Calculated properties

- Ca2 O6 Os1 Rh1 (P2₁/c): r2SCAN ΔEf -2.02 eV per atom
- Ag2 F6 Fe1 (P2₁): r2SCAN+U ΔEf -1.85 eV per atom